DFT results

formula, space group, case, functional, result
Ca2H3AsO6, "P-62m, no. 189", -, r2SCAN, ΔH_f -1.8 eV atom⁻¹
Pb2SSe, "R-3m, no. 166", under biaxial strain of +0.75% in the (0001) plane, PBE, lowest ω_opt(Γ) (< 0 if imaginary) 21.12 cm⁻¹